crystal & system & functional & Voronoi spin population of the atom [electrons] \\
\hline
elemental silicon & Ir interstitial (Irᵢ), charge 0, spin 1/2, about Cs symmetry, nucleus: Si with 4 Si at 2.33 to 2.52 Å and 1 Ir at 2.44 Å, 3.96 Å from the atom with the most spin, mean of 2 alike & r2SCAN on HSE06 geometries & 0.025 \\